{"compound": "Cs2ZnFe(CN)6", "space_group": "Fm-3m", "method": "r2SCAN", "calculated direct band gap [eV]": 4.74}